DFT results

DFT (PBEsol) predicts that Au_6 on O-terminated TiN(111), O filling every site of the next N layer (best structure from the search, no reaction with the substrate) (remark: the same calculation in r2SCAN+rVV10 missed its lab check; a larger cell may hold a lower, longer shape; an idealized termination) has a formation energy per atom relative to the bulk metal of 1.38 eV and a mean adsorption energy per atom relative to free atoms (positive = exothermic) of 2.36 eV.
rev-vdW-DF2 predicts that Mo_6 on clean monoclinic HfO2(-111) (best structure from the search, no reaction with the substrate) (remark: the same calculation in r2SCAN+rVV10 missed its lab check) has a formation energy per atom relative to the bulk metal of 2.17 eV, a mean adsorption energy per atom relative to free atoms (positive = exothermic) of 4.59 eV, an energy cost of dividing into two surface-bound clusters with 4 and 2 atoms of 3.42 eV and an energy cost of dividing into two surface-bound clusters with 3 and 3 atoms of 3.85 eV.
DFT (PBEsol) gives Ru_4 supported on α-cristobalite SiO2(101) at a surface NH2 coverage of 4.9 nm⁻² (best structure from the search, no reaction with the substrate) (remark: the same calculation in r2SCAN+rVV10 missed its lab check; may include a change of the surface itself; the surface is metastable, as it has a lower form; the flat form isn't level) a formation energy per atom relative to the bulk metal of 3.59 eV, a mean adsorption energy per atom relative to free atoms (positive = exothermic) of 4.17 eV and an energy cost of dividing into two surface-bound clusters with 2 and 2 atoms of 2.69 eV.
DFT (PBEsol) gives a 2-atom Ag cluster on a free monolayer of MoS2, with one top S in 16 missing (lowest form found, unreacted with the surface) (remark: the same calculation in r2SCAN+rVV10 missed its lab check; a much lower form may have been missed; the flat form isn't level) a formation energy per atom relative to the bulk metal of 1.20 eV and a mean adsorption energy per atom relative to free atoms (positive = exothermic) of 1.89 eV.
rev-vdW-DF2 gives a cluster of 3 Cu atoms on Si(100)-(2×1) whose dimers each bear one OH group and one H atom, with the OH groups confined to one side of the row (best structure from the search, no reaction with the substrate) (remark: the same calculation in r2SCAN+rVV10 missed its lab check; an atom lies within the surface; rests on an intact structure that is metastable against reacting with the surface; the flat form isn't level) a formation energy per atom relative to the bulk metal of 1.34 eV and a mean adsorption energy per atom relative to free atoms (positive = exothermic) of 2.26 eV.
DFT (PBEsol) predicts that Mo4 cluster adsorbed on clean RuO2(110) (best structure from the search, no reaction with the substrate) (remark: the same calculation in r2SCAN+rVV10 missed its lab check; rests on an intact structure that is metastable against reacting with the surface; the slab's magnetism may be an artefact; the flat form isn't level) has a formation energy per atom relative to the bulk metal of 0.91 eV and a mean adsorption energy per atom relative to free atoms (positive = exothermic) of 6.21 eV.
DFT (PBEsol) gives a 4-atom Ru cluster on bare cubic TaN(100), distorted (lowest form found, unreacted with the surface) (remark: the same calculation in r2SCAN+rVV10 missed its lab check; a soft, vacancy-free slab, unlike the real crystal) a formation energy per atom relative to the bulk metal of 1.78 eV, a mean adsorption energy per atom relative to free atoms (positive = exothermic) of 5.99 eV and an energy cost of dividing into two surface-bound clusters with 2 and 2 atoms of 0.99 eV.
r2SCAN+rVV10 predicts that Ru(0001)-supported Cu4 cluster (best structure from the search, no reaction with the substrate) (remark: this method missed its lab check) has a formation energy per atom relative to the bulk metal of 0.24 eV, a mean adsorption energy per atom relative to free atoms (positive = exothermic) of 3.89 eV and an energy cost of dividing into two surface-bound clusters with 2 and 2 atoms of 0.59 eV.